Computed values

formula & space group & system & functional & result \\
\hline
Cu2InGaTe2Se2 & P1, #1 & - & DFT-r2SCAN & E_f -0.45 eV atom⁻¹ \\
Mn3ZnS2Te2 & Pm & +2.4% shear strain between [001] and [010] & r2SCAN+rVV10 & highest spin moment of any atom 4.430 μB \\